Calculated properties

DD-r²SCANH with spin-orbit coupling predicts that ordered Mg₀.₅Zn₀.₅O in R3̄m has a lowest direct band-to-band transition energy minus band gap in DD-r2SCANH of 0.39 eV.

PBE0 predicts that Y₇Bi₃O₁₀Cl₁₀ in Pm has a calculated Eg of 5.56 eV.

HSE06 gives KScTe2 in R-3m a calculated smallest valence-to-conduction band separation at the same k-point of 2.24 eV and a bandgap calculated with spin–orbit coupling (SOC) of 1.24 eV.

Experimentally, CdTe (phase not stated) has an electronic permittivity of 7.2 (single crystal, 80 K, polished on pitch, infrared reflectivity). r2SCAN predicts that CdTe in P6422 has a r2SCAN-calculated ε_inf of 9.93.

r²SCAN+rVV10 gives AsTe₂ in C2 a formation energy per atom of 0.04 eV per atom.

r2SCAN gives Fe₃Pd₂Au in C2/m a bulk modulus K of 164 GPa.

r2SCAN gives LiTaB₃ in P6/mmm a net magnetic moment μ of 0.00 μ_B/atom.

r2SCAN gives Ca₄H₅(NH)(NH₂) in Cm an atomic volume of 11.9 Å3/atom.

HSE06 gives TlNdO₃ in Ibca (remark: 4f levels left out) a calculated Eg of 2.26 eV.

r2SCAN gives the (130) surface of NaAlO2 in Cm (remark: may be polar) a γ_surf of 1.45 J m⁻².

RPBE gives a (0001) slab of MnNi₂InN in P3̄m1 an oxygen adsorption energy calculated with the RPBE functional of -0.02 eV, an E_ads of CO (RPBE) of -1.62 eV and a DFT-RPBE adsorption energy of atomic oxygen minus that of CO of 1.60 eV.

DD-r²SCANH with spin-orbit coupling predicts that bismuthinite (Bi2S3) in Pnma has a lowest direct band-to-band transition energy minus band gap in DD-r2SCANH of 0.04 eV.